Simulation summary

the aqueous scission of the silicon–oxygen bond in Si(OH)F2-OSi(OH)3 (a molecular model for SiO2) by HF in the presence of H3O⁺ (extra explicit H2O: 3, etchant: 1 mol/L, preassociated, mechanism: associative) was studied in r²SCAN-D4/SMD//B3LYP-D4 (remark: this method missed its lab check), where its G_rel of the reactant complex (RC) at 25 °C, with the infinitely separated reactants set to zero equals 12.0 kJ mol⁻¹, its G(TS1) − G(separated reactants) for Si–F formation at 25 °C equals 33.8 kJ mol⁻¹, its Gibbs free energy at 25 °C of adduct intermediate Int1 referenced to the infinitely separated reactants equals 11.2 kJ mol⁻¹, its Gibbs energy ΔG of transition state 2 (transfer of hydrogen) relative to the infinitely separated reactants at 25 °C equals 31.7 kJ mol⁻¹, its relative Gibbs energy of the adduct INT2 (25 °C, separated reactants as zero) equals 29.7 kJ mol⁻¹ and its Gibbs free energy of TS3 (Si-O bond cleavage) relative to the separated reactants at 25 °C equals 38.7 kJ mol⁻¹.